Computed values

HfZrN2 in P4/mmm, at 9 GPa by rSCAN → near-Fermi-level density of states (DOS, window half-width ≈ 0.2 eV) 0.293 states/eV per atom, mean carrier speed at the Fermi energy 10.55 10⁵ m/s
Li2CdSnSi2 in R3m, No. 160 by LDA → near-Fermi-level density of states (DOS, window half-width ≈ 0.2 eV) 0.172 states/eV per atom
Ni2AsCl in P4mm, No. 99 by rev-vdW-DF2 → near-Fermi-level density of states (DOS, window half-width ≈ 0.2 eV) 0.802 states/eV per atom, mean carrier speed at the Fermi energy 2.425 10⁵ m/s
CrSSe in P3m1, No. 156, -4.5% equibiaxial strain in (0001), other strain components zero by LDA → near-Fermi-level density of states (DOS, window half-width ≈ 0.2 eV) 0.727 states/eV per atom, mean carrier speed at the Fermi energy 2.862 10⁵ m/s, DOS spin polarization near EF 60.55 %, highest spin magnetic moment among all atomic sites 2.075 μB
Co3Au3Sn2 in P-6m2, No. 187, -1.5% (0001) biaxial strain by PW91 → near-Fermi-level density of states (DOS, window half-width ≈ 0.2 eV) 1.068 states/eV per atom, DOS spin polarization near EF -58.03 %, highest spin magnetic moment among all atomic sites 1.123 μB
LiCdH2 in P4/mmm, at 10 GPa by PBEsol → near-Fermi-level density of states (DOS, window half-width ≈ 0.2 eV) 0.148 states/eV per atom, mean carrier speed at the Fermi energy 9.885 10⁵ m/s
ordered W0.5Mo0.5N in P3m1, No. 156, -1% (10-10) biaxial strain by revPBE → near-Fermi-level density of states (DOS, window half-width ≈ 0.2 eV) 0.688 states/eV per atom, mean carrier speed at the Fermi energy 3.398 10⁵ m/s, strain energy Es 3.185 meV per atom, ⟨σ∥⟩ (tension positive) -3.829 GPa
PbSi3 in P2/m, No. 10 by PBEsol → near-Fermi-level density of states (DOS, window half-width ≈ 0.2 eV) 0.117 states/eV per atom
Ir3Pt in Imm2, No. 44 by revTPSS → near-Fermi-level density of states (DOS, window half-width ≈ 0.2 eV) 1.406 states/eV per atom, mean carrier speed at the Fermi energy 3.506 10⁵ m/s
ordered Hf0.5Ti0.5Si in P2_1/m, No. 11, +1% (100) biaxial strain by PBE → near-Fermi-level density of states (DOS, window half-width ≈ 0.2 eV) 0.284 states/eV per atom, strain energy Es 2.730 meV per atom, ⟨σ∥⟩ (tension positive) 2.972 GPa
rock-salt HgTe in Fm-3m by PBE+D3 → near-Fermi-level density of states (DOS, window half-width ≈ 0.2 eV) 0.590 states/eV per atom, mean carrier speed at the Fermi energy 8.265 10⁵ m/s, ΔE relative to the WZ phase 40.35 meV per atom
SrPbRu2O6 in I-42m, No. 121, +1% (110) biaxial strain by PBE → near-Fermi-level density of states (DOS, window half-width ≈ 0.2 eV) 0.492 states/eV per atom, DOS spin polarization near EF -27.98 %, highest spin magnetic moment among all atomic sites 1.162 μB
TiSnNbS6 in Cm, No. 8, keeping the TiSnNbSe6 lattice by r²SCAN (remark: doubtful) → near-Fermi-level density of states (DOS, window half-width ≈ 0.2 eV) 0.344 states/eV per atom
ordered NiSi0.25Ge0.75 in Cm, No. 8 by PBEsol → near-Fermi-level density of states (DOS, window half-width ≈ 0.2 eV) 0.364 states/eV per atom
L12 NbCo3 by r²SCAN → near-Fermi-level density of states (DOS, window half-width ≈ 0.2 eV) 0.749 states/eV per atom, mean carrier speed at the Fermi energy 3.045 10⁵ m/s, polycrystalline shear modulus in the Voigt-Reuss-Hill approximation 145.1 GPa, VRH Young's modulus 366.4 GPa, C11 402.5 GPa, C12 184.9 GPa
B2 nickel monosilicide in Pm-3m, No. 221 by PBE → near-Fermi-level density of states (DOS, window half-width ≈ 0.2 eV) 0.324 states/eV per atom